First-principles data

When LaYGa$_2$Si$_2$ (space group P-3m1, trigonal) (keeping the LaYGa$_2$Al$_2$ lattice) is calculated with MS2, the density of states within about 0.2 eV of the Fermi level is 0.304 states/eV per atom.
When LaLuP2 (space group R-3m) is calculated with hybrid DFT (HSE06), the density of states within about 0.2 eV of the Fermi level is 0.042 states/eV per atom.
We ran hybrid DFT (HSE06) on Al$_3$Ga$_2$N$_4$As (space group R3m, rhombohedral) and found that its density of states within about 0.2 eV of the Fermi level is 0.091 states/eV per atom.
When V$_4$MoAl (space group P4/mmm, tetragonal) (under an applied pressure of 2 GPa) is calculated with HISS, the density of states within about 0.2 eV of the Fermi level is 0.532 states/eV per atom.
When AgCu$_6$In (space group P-6m2, hexagonal) is calculated with r2SCAN+D3(BJ), the density of states within about 0.2 eV of the Fermi level is 0.222 states/eV per atom.
When CaLaIn$_4$ (space group Imm2, orthorhombic) is calculated with r2SCAN+D3(BJ)-ATM, the density of states within about 0.2 eV of the Fermi level is 0.507 states/eV per atom.
We ran hybrid DFT (HSE06) on Pt$_5$GeSi$_3$ (space group Amm2, orthorhombic) and found that its density of states within about 0.2 eV of the Fermi level is 0.280 states/eV per atom.
When MgZrNi$_4$ (space group F-43m, cubic) is calculated with DFT (r2SCAN), the density of states within about 0.2 eV of the Fermi level is 0.578 states/eV per atom, the Drude plasma energy (mean over directions) is 2.679 eV and the resistivity times mean free path, ρλ (mean over directions) is 21.07 10⁻¹⁶ Ω m².
When HfZrCN (space group P4/mmm) is calculated with hybrid DFT (HSE06), the density of states within about 0.2 eV of the Fermi level is 0.183 states/eV per atom and the mean Fermi velocity is 10.79 10⁵ m/s.
When MgYCu$_2$Si$_2$ (space group P-3m1, trigonal) is calculated with DFT (LDA), the density of states within about 0.2 eV of the Fermi level is 0.348 states/eV per atom.
When PtPb2 (space group Fm-3m) (on the lattice of PtIn2) is calculated with SOGGA, the density of states within about 0.2 eV of the Fermi level is 0.394 states/eV per atom and the mean Fermi velocity is 9.268 10⁵ m/s.
We ran DFT (LDA) on NbRuCu (space group P63/mmc) and found that its density of states within about 0.2 eV of the Fermi level is 0.677 states/eV per atom.